DFT results

Compound & Space group & Theory & Result \\
\hline
orthorhombic La4 P5 Sr1 & Immm & r²SCAN+rVV10 & wavelength (dip in reflectance) 440 nm; reflectance (dip in reflectance) 26 % \\
UOCl4 & I4/m & r²SCAN+rVV10 shifted to the HSE06 gap & refractive index at long wavelengths 2.04; electronic permittivity 4.15; refractive index at 589 nm 2.15; birefringence at long wavelengths 0.157; birefringence at 589 nm 0.200; Abbe number 11 \\
monoclinic Ag1 As1 O6 V1 & C2/c & DFT-r2SCAN & distance to the next valence band of its spin 0.00 eV \\
CsIn2Sn2Cl7 & Imm2 & r²SCAN+rVV10 & electron density of states mass 2.0 m_e; effective density of conduction states at 300 K 7.1e+19 per cm³; distance to the next conduction band 0.02 eV; hole mass 0.65 m_e; hole density of states mass 1.7 m_e; effective density of valence states at 300 K 5.5e+19 per cm³ \\
Sr5Zn4In & P4/mmm & DFT-r2SCAN & reflectance (450 nm) 62 %; reflectance (550 nm) 63 %; reflectance (633 nm) 61 %; reflectance (650 nm) 61 % \\
La3Ni2Cu3 & Cmcm & DFT-r2SCAN & mean Bader charge (La) 1.34 e; mean Bader charge (Ni) -0.85 e; mean Bader charge (Cu) -0.77 e \\
monoclinic Ca1 Cr1 O6 Si2 & C2/c & r²SCAN+U & largest spin moment within a sphere 3.15 μB \\
triclinic C$_{32}$H$_{26}$Mn$_{2}$N$_{4}$O$_{10}$ & P$\bar{1}$ & r²SCAN+rVV10 & mean Bader charge (N) -1.36 e; mean Bader charge (H) 0.17 e; mean Bader charge (Mn) 1.54 e; mean Bader charge (C) 0.34 e; mean Bader charge (O) -1.29 e \\
tetragonal Ag2 As1 Rb1 S4 & I$\bar{4}$2m & r²SCAN+rVV10 & electrons per atom (filled shells, As 4p) 2.7; electrons per atom (filled shells, S 3p) 4.7; band centre from the valence band top (filled shells, S 3p) -3.23 eV \\
Hg2PO3F & Ibam & DFT-HSE06 & calculated band gap 2.7 eV \\
monoclinic Ba1 Mo1 N3 & C2/m & DFT-r2SCAN & mean Bader basin volume (Ba) 25.8 Å³; mean Bader basin volume (Mo) 11.6 Å³; mean Bader basin volume (N) 15.5 Å³ \\
triclinic C$_{6}$H$_{24}$Cl$_{6}$N$_{3}$Sb & P$\bar{1}$ & r²SCAN+rVV10 & calculated least direct gap with spin-orbit coupling 3.86 eV \\
Hf4GeAs3 & P-3m1 & DFT-r2SCAN & plasma frequency 3.45 eV; rms Fermi velocity 5.33 ×10⁵ m/s; resistivity times mean free path 22.8 ×10⁻¹⁶ Ω m²; lowest plasma frequency 2.58 eV; highest plasma frequency 3.81 eV; resistivity times mean free path along best axis 18.7 ×10⁻¹⁶ Ω m² \\
trigonal C2 Cr3 Ge2 Ti1 & P3m1 & DFT-r2SCAN & field gradient Vzz (Ti) 0.68 ×10²¹ V/m²; field gradient's asymmetry (Ti) 0.00; quadrupole coupling size (Ti) 4.08 MHz; highest NQR line (Ti) 0.874 MHz \\
monoclinic Pt1 Sb2 Sr2 & C2/m & r²SCAN+rVV10 & interband ε2 (0.5 eV) 15; interband ε2 (0.75 eV) 12; interband ε2 (1 eV) 11; interband ε2 (1.25 eV) 13; interband ε2 (1.5 eV) 14; interband ε2 (2 eV) 9.8 \\
monoclinic Ag3 Au6 Ga1 & P2$_{1}$/m & DFT-r2SCAN & volume 17 Å³ per atom \\
tetragonal Ca4 S1 Sb2 & I$\bar{4}$2d & r²SCAN+rVV10 & distance to the next valence band 0.00 eV \\
orthorhombic C4 Te1 Y6 & Cmcm & DFT-r2SCAN & resistivity times mean free path along worst axis 172 ×10⁻¹⁶ Ω m² \\
Ba7PS5 & Cmcm & r²SCAN+rVV10 & field gradient Vzz (P) -3.52 ×10²¹ V/m²; field gradient's asymmetry (P) 0.71 \\
monoclinic As1 Hg1 S2 & C2 & r²SCAN+rVV10 & nearest neighbours (As–S) 2.25 Å; nearest neighbours (Hg–S) 2.40 Å \\
triclinic C$_{7}$H$_{8}$N$_{2}$O$_{3}$S & P$\bar{1}$ & r²SCAN+rVV10 & elastic constant (C11) 18.5 GPa; elastic constant (C12) 16.8 GPa; elastic constant (C13) 9.1 GPa; elastic constant (C22) 65.7 GPa; elastic constant (C23) 14.3 GPa; elastic constant (C33) 30.0 GPa \\
La2YGaO & P4/mmm & DFT-r2SCAN & energy of formation -1.5 eV per atom \\
MgVZn6 & P4/mmm & DFT-r2SCAN & net moment 0.0 μB per atom \\
cubic Cr4 Nb1 Ti1 & F$\bar{4}$3m & DFT-r2SCAN & colour CIELAB (L*) 85; colour CIELAB (a*) -1; colour CIELAB (b*) 4; colour CIELAB (C*) 4 \\